- trigonal La6Ge3Se14 in P3: r2SCAN+rVV10 electron effective mass in the ab plane 2.7 m0, electron mass parallel to the c-axis 0.56 m0
- tetragonal YCuOS in P4/nmm: r2SCAN shifted to the HSE06 gap calculated absorption onset energy minus bandgap 0.05 eV, absorption threshold for vertical transitions at α = 10 μm⁻¹ 3.80 eV, 589 nm absorption coefficient due to k-conserving transitions 0.00 per μm, ideal solar cell efficiency for a 0.5 μm thick absorber with direct absorption only 7.2 %
- rhombohedral Sr3Pd8Bi in R3m: r2SCAN ρλ product along the least favorable axis 40.2 ×10⁻¹⁶ Ω m²
- Ta2WB2 in P4/mbm: r2SCAN Im ε_inter at ħω = 3 eV 19, Im ε_inter at ħω = 5 eV 14
- CuPt-ordered InGaSb2: r2SCAN+rVV10 mean Bader effective charge Q_B of In 0.50 e, mean Bader effective charge Q_B of Ga 0.39 e, mean Bader effective charge Q_B of Sb -0.44 e
- orthorhombic LaIBr2 in Cmcm: r2SCAN+rVV10 electron density-of-states effective mass 1.2 m0, effective conduction band density of states (300 K) 3.2e+19 cm⁻³, spacing of the two lowest CBs 0.20 eV, m_h* 1.1 m0, DOS effective mass m*_DOS (holes) 1.3 m0, valence band effective density of states N_v at 300 K 3.6e+19 cm⁻³
- B2 IrGa: r2SCAN bare Drude plasma energy 4.92 eV, lowest volume plasmon energy E_p 19.83 eV, solar absorptance α_s (opaque) 46 %, VLT (10 nm film) 29 %, mean imaginary dielectric constant ε₂ due to interband transitions at wavelengths of 800 to 2500 nm 24
- α-Ta5Si3: r2SCAN bulk elastic modulus 230 GPa
- monoclinic Rb2Ba2NpO6 in C2/m: r2SCAN E(VB) − E(VB−1) in the spin channel of the valence-band maximum 0.84 eV, energy separation between the spin-up and spin-down valence-band maxima 0.80 eV
- trigonal CsCdAlCl6 in P312: r2SCAN+rVV10 formation energy -1.83 eV atom⁻¹
- monoclinic Ti3AlN in C2/m: r2SCAN density of states at the Fermi level 0.43 per eV per atom
- cubic perovskite RbGeI3: r2SCAN+rVV10 Rb 4p orbital occupancy per atom 6.0, centre of gravity of the occupied Rb 4p states with respect to the top of the valence band -11.77 eV, Ge 4s orbital occupancy per atom 1.9, centre of gravity of the occupied Ge 4s states with respect to the top of the valence band -7.75 eV, Ge 4p orbital occupancy per atom 2.0, I 5p orbital occupancy per atom 5.3
- rhombohedral In6Ga8Sn in R-3: r2SCAN PDOS(E_F) of indium 5s orbitals per eV per atom of In 0.076, PDOS(E_F) of indium 5p orbitals per eV per atom of In 0.27, PDOS(E_F) of gallium 4s orbitals per eV per atom of Ga 0.062, PDOS(E_F) of gallium 4p orbitals per eV per atom of Ga 0.35, PDOS(E_F) of tin 5s orbitals per eV per atom of Sn 0.067, PDOS(E_F) of tin 5p orbitals per eV per atom of Sn 0.52
- tetragonal MgTiIr4Zn2 in P4/mmm: r2SCAN volume 14.1 Å3/atom
- orthorhombic LaRhC2 in Amm2: r2SCAN spectral reflectance R(λ) at 450 nm 40 %, spectral reflectance R(λ) at 550 nm 46 %, spectral reflectance R(λ) at 633 nm 47 %, spectral reflectance R(λ) at 650 nm 47 %
- monoclinic Ba4Zn2Ga3 in C2/m: r2SCAN mean Bader effective charge Q_B of Ba 0.85 e, mean Bader effective charge Q_B of Zn -0.56 e, mean Bader effective charge Q_B of Ga -0.77 e
- WIr5Ga4 in P4/mmm: r2SCAN small-sphere absorption in water over the 400–700 nm range 15 μm²/μm³, small-sphere absorption in water over the 700–1350 nm range 5.2 μm²/μm³
- La2In2Si in Cmcm: r2SCAN volume 28.3 Å3/atom
- rhombohedral La3MnPt8 in R3m: r2SCAN size of the spin moment per manganese atom with spin-orbit interaction included 4.45 μ_B, net spin magnetic moment including spin–orbit interaction 4.78 μB per formula unit
- Ba3LaNb2O9 in P-3m1: r2SCAN PDOS(E_F) of barium 5d orbitals per eV per atom of Ba 0.11, PDOS(E_F) of lanthanum 5d orbitals per eV per atom of La 0.41, PDOS(E_F) of lanthanum 4f orbitals per eV per atom of La 0.042, PDOS(E_F) of niobium 4d orbitals per eV per atom of Nb 1.41, PDOS(E_F) of oxygen 2p orbitals per eV per atom of O 0.043
- hexagonal DyZn5 in P6/mmm: r2SCAN Im ε_inter at ħω = 0.5 eV 35, Im ε_inter at ħω = 0.75 eV 18, Im ε_inter at ħω = 1 eV 19, Im ε_inter at ħω = 1.25 eV 20, Im ε_inter at ħω = 1.5 eV 25, Im ε_inter at ħω = 2 eV 23
- monoclinic SrNb2O6: r2SCAN shear modulus 62.3 GPa, Young's modulus of elasticity 159 GPa, Poisson ratio (ν) 0.28, calculated density 5.14 g/cm^3, bulk modulus (K) 118 GPa, A_U 0.28 [observed: density 5.11 g/cm³ (monoclinic, 298 K)]
- monoclinic Ba4GdCo3O12 in Cm: r2SCAN+U b-axis hole effective mass 1.6 m0
- triclinic K2B4O7 in P-1: r2SCAN splitting of the top two valence bands 0.00 eV